First-principles data

compound; case; theory; remark; O 1s XPS binding energy referred to the vacuum level of the surface before adsorption and calibrated to a single measured peak [eV]; E_B(O 1s) − E_B(substrate O 1s) [eV]; initial-state contribution to the O 1s core-level shift relative to the substrate peak [eV]; O 1s final-state shift vs. the substrate line [eV]
(101) face of alpha-cristobalite SiO₂ carrying 4.9 hydroxyls per square nanometre as single silanols; "surface O atom (bonded to H and Si, and to Mg of the adsorbate; level with the adsorbate-free surface's top heavy atom) beside the adsorbed product of the step O-Mg(C5H5)* + H2O → O-Mg(OH)* + CpH (earlier: MgCp2 binds at O-H and loses Cp as CpH), θ = 0.61 nm⁻²"; r2SCAN ΔSCF on r2SCAN+rVV10 geometries; "its lab check passed, but had no case like this; the product may have lower forms"; 539.96; 1.98; 1.42; 0.56